DFT results

hexagonal LaH3O3, neutral O-site vacancy, 28-atom supercell
functional: DFT (r2SCAN)
mean radial displacement of the defect's first coordination shell (positive outward): -0.991 Å
largest atomic shift in the host crystal: 0.991 Å

HfNb2VN4 [P3m1], neutral N interstitial, 32-atom cell, from the pure elements
functional: DFT-LDA
remark: doubtful: it includes the strain energy of another functional's geometry
E_form: 3.47 eV

trigonal TiWP2 (11-20) [P-3m1], film thickness 11.2 Å
functional: HSEsol
work function φ: 4.49 eV

orthorhombic Be8Hf3Zr [Fmmm]
functional: DFT (r2SCAN)
N(E) within ~0.4 eV of EF: 0.542 states/eV per atom
ΔH_mix relative to Be2Hf (P6/mmm) and Be2Zr (P6/mmm): 0.875 meV/atom